DFT results

- majindeite (Mo3Mg2O8), (10-10) slab, top layer 2 O, then Mg2O2: r²SCAN+U γ_surf 1.93 J/m^2
- GaRhHf [P-62m], dilute-limit In incorporation: DFT (r2SCAN) (remark: it replaces Ga; with a chemical potential of -0.73 eV for the replaced atom) heat of solution with respect to the pure elemental solute -0.23 eV
- Pt8Mn [I4/mmm], (110) slab, top layer 3 Pt, then MnPt2: DFT (r2SCAN) m_loc of the uppermost Mn sites 4.02 μ_B
- wurtzite cadmium(II) sulfide [P6_3mc]: r²SCAN+rVV10 nearest-neighbour bond length d(Cd–S) 2.53 Å